DFT results

We ran DFT (PBEsol) on a slab cut parallel to the (11-20) plane of Hg2Yb (~10 Å thick, outermost Hg replaced by Au) and found that its work function is 3.9 eV.

When the (001) surface of Ce2Ni2Sn (Immm) (3.9 Å film) is calculated with r2SCAN meta-GGA, the work function is 2.3 eV.